First-principles data

orthorhombic KNH2SO3 [Pbcm], (100) surface plane, top layer K, then N by r²SCAN => outward relaxation of surface K atoms relative to the slab center -0.27 Å
tetragonal AgCu2TaS4 [P-42m], (101) surface plane, top layer half a plane of AgCu, then S, from the bulk band edges by r²SCAN => CBM depth below vacuum 3.51 eV
InP, oxygen-sulfur pair (O_P–S_P) by HSE06 (remark: the host may rearrange around O_P–S_P(0)) => E(0/+2) - E_VBM 0.90 eV, E_CBM - E(0/+2) 0.45 eV
Ba3As2P4O16 [C2/c], N on O's site, site 8f at 0.16 0.43 0.34, in the growth that favours it most by r2SCAN with HSE06 band edges => charge-state +1 formation energy (EF at the VB maximum) 1.86 eV, charge-state 0 formation energy (EF at the VB maximum) 3.32 eV, charge-state -1 formation energy (EF at the VB maximum) 5.15 eV
β-Ga2O3 [C2/m], carbon-chlorine pair (C_O–Cl_O) by PBE0 => Eb (energy released on pairing) for C_O^0 + Cl_O^+1 ⇌ (C_O-Cl_O)^+1 0.18 eV, Eb (energy released on pairing) for C_O^-2 + Cl_O^+1 ⇌ (C_O-Cl_O)^-1 1.39 eV
orthorhombic AgMgVO4 [Pnma], silver vacancy (Vac_Ag) by r2SCAN with HSE06 band edges (remark: further charges may be stable) => E(−1/0) - E_VBM 0.64 eV, E_CBM - E(−1/0) 3.17 eV
orthorhombic Y2TiO5 [Pnma], (210) surface plane, top layer 4 O, then O, from the bulk band edges by HSE06 => VBM depth below vacuum 7.31 eV
tetragonal ZrNi4As2 [P42/mnm], (100) surface plane, top layer As, then Ni by r²SCAN => mean of the two principal surface stresses (tension positive) 1.9 N/m